Calculated properties

Calculations on Rb2Hg3I8 in Cm, No. 8 with r²SCAN+rVV10 yield a volume of 43.2 Å³ per atom.

Calculations on Zr3SnP in Cmcm, No. 63 with r²SCAN yield an electrons per atom (filled shells, P 3p) of 3.6 and a band centre from the Fermi level (filled shells, P 3p) of -4.06 eV.